Cu incorporated on the Mo sublattice (CuMo) in 2H-MoTe₂ (P6₃/mmc) was studied in r²SCAN+rVV10 (remark: the spin is unsure), where its number of unpaired electrons in the -2 charge state equals 1 and its local magnetic moment on the Cu atom in charge state -2, within its PAW sphere equals 0.00 Bohr magnetons.
Interstitial Ta in wurtzite BeO (P63mc) was studied in r2SCAN (remark: the spin is unsure; a lower state may be missing; the guest may have taken a host atom's site), where its number of unpaired electrons in the +4 charge state equals 1, its number of unpaired electrons in the +3 charge state equals 2 and its number of unpaired electrons in the +1 charge state equals 2.
Pt incorporated on the Y sublattice (PtY) in trigonal YOF was studied in r2SCAN (remark: the spin is unsure), where its number of unpaired electrons in the +3 charge state equals 0.0, its number of unpaired electrons in the +2 charge state equals 1, its number of unpaired electrons in the 0 charge state equals 1, its number of unpaired electrons in the -1 charge state equals 0.0, its number of unpaired electrons in the -3 charge state equals 0.0 and its local magnetic moment on the Pt atom in charge state +2, within its PAW sphere equals 0.43 Bohr magnetons.
Ta on Al's site in Al2SbAs (P-4m2) (an ordered alloy) was studied in r²SCAN+rVV10 (remark: the spin is unsure), where its number of unpaired electrons in the +2 charge state equals 0.0, its number of unpaired electrons in the +1 charge state equals 1, its number of unpaired electrons in the 0 charge state equals 2, its local magnetic moment on the Ta atom in charge state +1, within its PAW sphere equals 0.67 Bohr magnetons and its local magnetic moment on the Ta atom in charge state 0, within its PAW sphere equals 1.23 Bohr magnetons.
K on Zr's site in HfZrO4 (Cmmm) was studied in r2SCAN, where its number of unpaired electrons in the -2 charge state equals 1 and its number of unpaired electrons in the -3 charge state equals 0.0.
Within r2SCAN, P incorporated on the In sublattice (PIn) in ordered In₀.₂₅Al₀.₇₅As (P4̄3m) (ordered alloy) is found to have a number of unpaired electrons in the +2 charge state of 0.0, a number of unpaired electrons in the +1 charge state of 1, a number of unpaired electrons in the 0 charge state of 0.0, a number of unpaired electrons in the -1 charge state of 1, a local magnetic moment on the P atom in charge state +1, within its PAW sphere of 0.10 Bohr magnetons and a local magnetic moment on the P atom in charge state -1, within its PAW sphere of 0.17 Bohr magnetons.
The Ta interstitial (Taᵢ) in ordered Mg₀.₁₂₅Zn₀.₈₇₅Se (F4̄3m) (ordered alloy) was studied in r2SCAN (remark: the spin is unsure; a lower state may be missing), where its number of unpaired electrons in the +5 charge state equals 0.0, its number of unpaired electrons in the +3 charge state equals 2, its number of unpaired electrons in the +2 charge state equals 3, its number of unpaired electrons in the +1 charge state equals 2, its local magnetic moment on the Ta atom in charge state +3, within its PAW sphere equals 1.22 Bohr magnetons and its local magnetic moment on the Ta atom in charge state +2, within its PAW sphere equals 1.70 Bohr magnetons.
Within r2SCAN, Pd incorporated on the Pb sublattice (PdPb) in Pb₂ZrTiO₆ (R3m) (3a site, CN = 9 (O), d_avg = 2.77 Å) (remark: a lower state may be missing; the spin is unsure) is found to have a number of unpaired electrons in the +1 charge state of 1, a number of unpaired electrons in the 0 charge state of 0.0, a number of unpaired electrons in the -1 charge state of 1, a number of unpaired electrons in the -2 charge state of 0.0 and a local magnetic moment on the Pd atom in charge state -1, within its PAW sphere of 0.69 Bohr magnetons.
Within r2SCAN, Na incorporated on the Ga sublattice (NaGa) in luzonite Ga₀.₇₅Al₀.₂₅As (ordered alloy) (remark: the spin is unsure) is found to have a number of unpaired electrons in the 0 charge state of 2, a number of unpaired electrons in the -1 charge state of 1, a number of unpaired electrons in the -2 charge state of 0.0, a local magnetic moment on the Na atom in charge state 0, within its PAW sphere of 0.02 Bohr magnetons and a local magnetic moment on the Na atom in charge state -1, within its PAW sphere of 0.01 Bohr magnetons.
Fe on Al's site in Al8SbAs7 (F-43m) (an ordered alloy, on the 16e site with 3 As + 1 Sb neighbours at a mean 2.49 Å) was studied in r2SCAN, where its number of unpaired electrons in the 0 charge state equals 5, its number of unpaired electrons in the -1 charge state equals 4, its local magnetic moment on the Fe atom in charge state 0, within its PAW sphere equals 3.56 Bohr magnetons and its local magnetic moment on the Fe atom in charge state -1, within its PAW sphere equals 3.26 Bohr magnetons.
Within r²SCAN+rVV10, Sn on Te's site in BiSbTe3 (P2/m) (an ordered alloy, on the 2n site with 1 Sb + 2 Bi neighbours at a mean 3.04 Å) is found to have a number of unpaired electrons in the -1 charge state of 1 and a number of unpaired electrons in the -2 charge state of 0.0.
Within r²SCAN+rVV10, Ge on Se's site in rhombohedral Bi2Se3 (R-3m) (on the 6c site with 3 Bi neighbours at a mean 2.85 Å) is found to have a number of unpaired electrons in the +4 charge state of 0.0, a number of unpaired electrons in the +3 charge state of 1, a number of unpaired electrons in the +2 charge state of 0.0, a number of unpaired electrons in the 0 charge state of 0.0, a number of unpaired electrons in the -1 charge state of 1 and a number of unpaired electrons in the -2 charge state of 0.0.
Fe on Li's site in ferroelectric LiNbO3 (R3c) was studied in r2SCAN, where its number of unpaired electrons in the +7 charge state equals 4, its number of unpaired electrons in the +4 charge state equals 3, its number of unpaired electrons in the +2 charge state equals 5, its number of unpaired electrons in the +1 charge state equals 4, its number of unpaired electrons in the 0 charge state equals 3 and its number of unpaired electrons in the -1 charge state equals 2.
Interstitial Ta in Al7BN8 (Cm) (an ordered alloy) was studied in r2SCAN (remark: the spin is unsure; a lower state may be missing), where its number of unpaired electrons in the +5 charge state equals 0.0, its number of unpaired electrons in the 0 charge state equals 1, its number of unpaired electrons in the -1 charge state equals 0.0, its number of unpaired electrons in the -2 charge state equals 1, its local magnetic moment on the Ta atom in charge state 0, within its PAW sphere equals 0.29 Bohr magnetons and its local magnetic moment on the Ta atom in charge state -2, within its PAW sphere equals 0.23 Bohr magnetons.
Within r2SCAN, Ca incorporated on the Ga sublattice (CaGa) in ordered Ga₀.₈₇₅Al₀.₁₂₅As (F4̄3m) (ordered alloy, 24g, As×4 at 2.46 Å on average) is found to have a number of unpaired electrons in the 0 charge state of 1, a number of unpaired electrons in the -1 charge state of 0.0 and a local magnetic moment on the Ca atom in charge state 0, within its PAW sphere of 0.03 Bohr magnetons.
Re incorporated on the Al sublattice (ReAl) in ordered Ga₀.₁₂₅Al₀.₈₇₅N (Cm) (ordered compound, not a random alloy, Wyckoff site 4b, 4 × N at d_avg = 1.89 Å) was studied in r2SCAN (remark: the spin is unsure), where its number of unpaired electrons in the +4 charge state equals 0.0, its number of unpaired electrons in the +3 charge state equals 1, its number of unpaired electrons in the +2 charge state equals 2, its number of unpaired electrons in the +1 charge state equals 1, its number of unpaired electrons in the 0 charge state equals 0.0 and its number of unpaired electrons in the -1 charge state equals 5.